Simulation summary

Ga6N3PAs2 in P3m1
functional: PET-OMAD-S (machine-learned potential)
Voigt–Reuss–Hill shear modulus: 42.99 GPa
Hill Young's modulus E_H: 112.6 GPa
C11: 144.5 GPa
C12: 73.54 GPa
C13: 62.00 GPa
C33: 209.9 GPa